Formula  Case  Theory  Remark  Vacancy-filling energy per H relative to H2 gas, with charge 0 empty and +1 filled and the Fermi energy at the conduction-band minimum (negative if favorable) [eV]  Vacancy-filling energy per H relative to H2 gas, with charge +2 empty and +1 filled and the Fermi energy at the conduction-band minimum (negative if favorable) [eV]
H_O (one H on an O site) in amorphous In-Ga-Zn oxide with In:Ga:Zn = 1:1:2  mean over 3 sites with 1 Ga + 2 Zn around the site  hybrid DFT (HSE06)  a learned potential made the glass; not checked against measurements  -0.55  -0.59